[r2SCAN+rVV10] amorphous Al2O3 (bare surface), etch step *AlCl + HCl(g) → *AlCl-Cl + H (on 1 Cl) (HCl splitting its H-Cl bond; once the site has reacted with 1 HCl), Al site with starting neighbours O 1.71 Å, O 1.79 Å, O 1.82 Å, Cl 2.11 Å, cell area 1.11 nm² (remark: one patch of a glass that a learned potential made; so low a frequency is only rough): TS imag. freq. (lower limit) = 115 cm⁻¹